DFT results

CaPdAg (Imma) / r2SCAN / Debye temperature ΘD from the average sound velocity: 266.7 K
NbOBr2 (C2) / HSE06+D3 / average volume per atom: 23.4 A^3/atom
V2RhPt3 (Pmm2), (110) surface plane, thickness t = 4.4 Å / PBEsol / work function: 5.13 eV
ZrCoPt2 (I4/mmm) / PBEsol / average volume per atom: 15.1 A^3/atom
NbMo3S7Se (Pm), point defect Bi_Mo (next to 6 S), 1 in every 6 substituted / rVV10 / near-Fermi-level density of states (DOS, window half-width ≈ 0.4 eV): 0.236 states/eV per atom
ordered HfTa0.5Nb1.5C3 (P-3m1), point defect Va_Hf⁰, supercell size: 36 atoms / HSEsol / near-Fermi-level density of states (DOS, window half-width ≈ 0.4 eV): 0.212 states/eV per atom
rutile RuO2, point defect Na_Ru, 1 in every 8 substituted / r2SCAN / a-axis lattice constant: 4.565 Å / c: 3.067 Å / ⟨dNN⟩ (dopant site, 6-fold coordination): 2.191 Å / volumetric strain based on volume per atom: 2.485 %
KMo2O2Cl7 (C2/c), Se substituting for Cl (site 4 of 4), 1 in 14 / r2SCAN / ΔE_sub: 1.74 eV
LaBiAl2O6 (R3), point defect Sn_Bi, 1 in every 4 substituted / TASK / theoretical largest Eg near the Fermi energy: 1.840 eV / theoretical occupied-unoccupied gap: 1.180 eV
HfZrSn (P4/nmm), (100) surface plane, thickness t = 10.2 Å / PBEsol / work function: 3.97 eV
HfB (Cmcm), (001) surface plane, thickness t = 11.2 Å / MACE-MPA-0 (machine-learned potential) / surface formation energy: 2.51 J/m2
ScGeTaO6 (P42nm) / SevenNet-0 (machine-learned potential) / incompressibility: 194 GPa
CsRbTl2I4 (P2/m) / HSE06 / theoretical largest Eg near the Fermi energy: 3.785 eV / theoretical occupied-unoccupied gap: 3.785 eV
W5Mo7 (C2/m), (100) surface plane, thickness t = 6.7 Å / r²SCAN+SOC / work function: 4.86 eV
Sr3Zn11 (Immm), point defect Ta_Sr (17-fold site), 16.7% Ta doping / rev-vdW-DF2 / near-Fermi-level density of states (DOS, window half-width ≈ 0.4 eV): 0.398 states/eV per atom
HfNb2CN2 (I4mm), (100) surface, 9.4 Å film / r2SCAN / near-Fermi-level density of states (DOS, window half-width ≈ 0.2 eV): 0.356 states/eV per atom